First-principles data

Within LDA, a Pt-for-Ir substitution in IrAl₆Si₂ [P31m] (1 in 6) (remark: doubtful) is found to have a mean density of states in a window of roughly ±0.4 eV centred on E_F of 0.273 states/eV per atom.
Within N12, a Ge-for-Ga substitution (14-fold site) in MgRu₄FeGa₂ [P4/mmm] (1 in 8) (remark: not the ground state) is found to have a mean density of states in a window of roughly ±0.4 eV centred on E_F of 0.874 states/eV per atom, a spin polarization ratio near the Fermi energy of 4.18 %, a total magnetization of the cell of 9.229 Bohr magnetons and a largest on-site spin moment of 2.153 Bohr magnetons.
A Co-for-Cu substitution in Nb₂Ni₉Cu [P4/mmm] (1 in 4) was studied in PBEsol, where its mean density of states in a window of roughly ±0.4 eV centred on E_F equals 0.625 states/eV per atom, its spin polarization ratio near the Fermi energy equals -20.57 %, its total magnetization of the cell equals 3.736 Bohr magnetons and its largest on-site spin moment equals 1.954 Bohr magnetons.
Within PBEsol, a Cd-for-Pd substitution in ScZr₂PdCu₂Al₃ [Amm2] (1 in 4) is found to have a mean density of states in a window of roughly ±0.4 eV centred on E_F of 0.613 states/eV per atom.
Within PBEsol, a W-for-Ta substitution in AlB2-type tantalum diboride (1 in 8) is found to have a mean density of states in a window of roughly ±0.4 eV centred on E_F of 0.310 states/eV per atom.
A neutral Tl vacancy in LiTl2TiCl6 [R-3] (40-atom cell) was studied in LDA, where its mean density of states in a window of roughly ±0.4 eV centred on E_F equals 0.433 states/eV per atom, its spin polarization ratio near the Fermi energy equals 82.67 %, its total magnetization of the cell equals 2.966 Bohr magnetons and its largest on-site spin moment equals 0.756 Bohr magnetons.
Within r2SCAN, the neutral Ag vacancy (site 5 of 7) in Ag₇Al₃ [P1] (30-atom cell) is found to have a mean density of states in a window of roughly ±0.4 eV centred on E_F of 0.271 states/eV per atom.
Within rev-vdW-DF2, Zr₅TaRu₈AlGa [P2/m] is found to have a mean density of states in a window of roughly ±0.4 eV centred on E_F of 0.281 states/eV per atom.
The neutral Ge vacancy (site 1 of 2) in Y₆Ge₃Se₂Te [C2/m] (36-atom cell) was studied in r2SCAN, where its mean density of states in a window of roughly ±0.4 eV centred on E_F equals 0.199 states/eV per atom.
A Zn-for-Cu substitution in Pd₆CuAs [C2/m] (1 in 4) was studied in HSEsol, where its mean density of states in a window of roughly ±0.4 eV centred on E_F equals 0.376 states/eV per atom.
A Ta-for-Mo substitution (15-fold site) in Mo₃NiB₃ [Cmcm] (1 in 18) was studied in HSE06, where its mean density of states in a window of roughly ±0.4 eV centred on E_F equals 0.263 states/eV per atom.
Within HISS, D024 TiPt3 [P63/mmc] is found to have a mean density of states in a window of roughly ±0.4 eV centred on E_F of 0.218 states/eV per atom.
A Pb-for-In substitution in AuCu₄In [F4̄3m] (1 in 4) was studied in AM05, where its mean density of states in a window of roughly ±0.4 eV centred on E_F equals 0.353 states/eV per atom.
The neutral K vacancy in K₂CuPbN₆O₁₂ [Fmmm] (44-atom cell) was studied in r2SCAN, where its mean density of states in a window of roughly ±0.4 eV centred on E_F equals 0.111 states/eV per atom, its spin polarization ratio near the Fermi energy equals -79.61 %, its total magnetization of the cell equals 3 Bohr magnetons and its largest on-site spin moment equals 0.634 Bohr magnetons.
gamma′-TaCo₃ was studied in v2-sregTM, where its mean density of states in a window of roughly ±0.4 eV centred on E_F equals 0.845 states/eV per atom.
Within r2SCAN+rVV10, Hf substituting for Ta in TaRhCo4 [F-43m] (1 in 4) is found to have a mean density of states in a window of roughly ±0.4 eV centred on E_F of 1.013 states/eV per atom, a spin polarization ratio near the Fermi energy of -58.42 %, a total magnetization of the cell of 28.42 Bohr magnetons and a largest on-site spin moment of 1.859 Bohr magnetons.